Within ωB97M-V/SMD//B3LYP-D4, NH$_{3}$-facilitated splitting of the BF$_{2}$-OSi(OH)$_{3}$ cluster (borosilicate glass model) at its B-O linkage by a water molecule in aqueous medium (3 extra explicit H2O, [etchant] = 1 M, associative pathway) (remark: this method missed its lab check; no saddle was found, so a constrained structure stands in for it) is found to have an electronic energy of the first transition state relative to the separated reactants (B-O forms and 2 H transfers) of -59.7 kJ/mol and an electronic energy of the third transition state relative to the separated reactants (B-O breaks) of -64.5 kJ/mol.
Within ωB97M-V/SMD//B3LYP-D4, OH⁻ cleavage of Si-O in Si(CH$_{2}$NH$_{2}$)(OH)$_{2}$-OSiH$_{3}$(aq), a cluster model of a low-κ film or a silane monolayer (3 extra explicit H2O, [etchant] = 1 M, associative pathway) (remark: this method missed its lab check) is found to have an electronic energy of the first transition state relative to the separated reactants (Si-O forms and H transfer) of -35.4 kJ/mol and an electronic energy of the second transition state relative to the separated reactants (Si-O breaks) of -55.7 kJ/mol.